monoclinic Sr3Au4Cu2 in No. 12, (110)-oriented surface, d_slab = 8.3 Å
functional: optB88-vdW
density of states within about 0.2 eV of the Fermi level: 0.379 states/eV per atom

rhombohedral Y8CP3S4 in No. 166, B at the S position (site 1 of 2), sublattice concentration 1/8
functional: vdW-DF3-opt1
density of states within about 0.4 eV of the Fermi level: 0.244 states/eV per atom

Fe3Co4, thin (001)-oriented layer, t_film ≈ 10 Å, surface ∥ parent {100}_cubic, outermost Co → Pd
functional: HISS
net moment: 1.98 μB per atom

tetragonal GeS2 in No. 137, Br at the S position, sublattice concentration 1/16
functional: r2SCAN+D3(BJ)
remark: doubtful
lattice constant c: 11.13 Å

rhombohedral ScIn3GaN5 in No. 160
functional: PET-OMat-S (machine-learned potential)
elastic constant C44: 45.26 GPa
Poisson's ratio (Hill average): 0.307
longitudinal speed of sound in a polycrystal: 5.890 km/s
transverse speed of sound in a polycrystal: 3.106 km/s
elastic Debye temperature: 419.7 K

tetragonal VCuGa2 in No. 123, neutral vanadium-on-Ga antisite, 32-site supercell
functional: LDA
density of states within about 0.4 eV of the Fermi level: 0.500 states/eV per atom

cubic ordered Hf0.5Zr0.5Cr2 in No. 216, Mo at the Cr position, sublattice concentration 1/16
functional: LDA
substitution energy: -0.01 eV

rhombohedral Sc8As3Te4S in No. 166
functional: HSE06
density of states within about 0.4 eV of the Fermi level: 0.369 states/eV per atom